Calculated properties

* La2FeRuSi4 (Amm2): r2SCAN formation enthalpy -0.71 eV per atom
* V4WIr5 (P4/mmm): r2SCAN number of 3d electrons per vanadium atom in filled states 3.8, occupied V 3d band center relative to the Fermi level -2.21 eV, number of 5d electrons per tungsten atom in filled states 4.9, occupied W 5d band center relative to the Fermi level -3.33 eV, number of 5d electrons per iridium atom in filled states 7.9, occupied Ir 5d band center relative to the Fermi level -3.60 eV
* BiAlS3 (Ama2): r2SCAN+rVV10 shifted to the HSE06 gap refractive index in the long-wavelength limit 2.62, high-frequency dielectric constant 6.89, refractive index at 589 nm 2.85, long-wavelength birefringence 0.060, birefringence at 589 nm 0.070, Abbe coefficient 9.0
* Cd2GeS4 (I-42m): r2SCAN+rVV10 density-of-states mass of conduction electrons 0.25 m_e, effective density of states in the conduction band at 300 K 3.2e+18 cm^-3, splitting between the lowest and second-lowest conduction bands 1.25 eV, m_h 1.1 m_e, valence-band density-of-states effective mass 1.6 m_e, N_v at 300 K 4.9e+19 cm^-3
* Y2InPb3 (Cmmm): r2SCAN spectral width of the hyperbolic regime 0.00 eV, interband ε_2 averaged over 800–2500 nm 51
* K2PbMnI6 (R-3): r2SCAN+U+rVV10 Mn spin moment magnitude (with SOC) 4.62 μB
* Sr3CoNb2O9 (C2/m): HSE06 largest unsigned sphere-projected magnetic moment among cobalt sites 2.62 μB
* Ti6BAs2 (P-62m): r2SCAN number of 3d electrons per titanium atom in filled states 3.0, occupied Ti 3d band center relative to the Fermi level -1.67 eV, number of 2p electrons per boron atom in filled states 2.8, occupied B 2p band center relative to the Fermi level -2.56 eV, number of 4s electrons per arsenic atom in filled states 1.5, occupied As 4s band center relative to the Fermi level -12.09 eV